{"compound": "In2AlGaP4", "space_group": "Cm", "system": "(010) surface, 10.1 Å film", "method": "GGA-PBE", "electron affinity [eV]": 4.22}
{"compound": "Li2Si", "space_group": "R-3m", "method": "r²SCAN", "lattice constant a [Å]": 4.333, "lattice constant c [Å]": 18.45}
{"compound": "rhombohedral In2O3", "system": "(0001) facet, 7.4 Å film", "lab value": "In2O3 (Ia-3): electron affinity = 4.5 eV", "method": "HSE06@PBE", "electron affinity [eV]": 4.83}
{"compound": "ordered CuInS0.5Te0.5Se", "space_group": "C2", "method": "GGA-PBE", "mean distance from Se to its 4 nearest neighbours [Å]": 2.566, "mean distance from Te to its 4 nearest neighbours [Å]": 2.705}
{"compound": "Pd3PtGe4", "space_group": "Pm", "system": "Ge_Pt× defect, 32-atom cell", "method": "GGA-PBE", "density of states within about 0.4 eV of the Fermi level [states/eV per atom]": 0.344}
{"compound": "ordered In0.25Al0.5Ga0.25As0.75Sb0.25", "space_group": "Cm", "system": "(010) facet, 10.4 Å film", "method": "LDA", "ionization energy [eV]": 5.10}
{"compound": "ordered W0.5Mo0.5Si2", "space_group": "Pmmn", "method": "GGA-PBE", "formation energy [eV/atom]": -0.42}
{"compound": "Bi2O2Te", "space_group": "I4/mmm", "system": "(101) facet, 7.6 Å film", "method": "GGA-PBEsol", "surface energy [J/m2]": 0.52}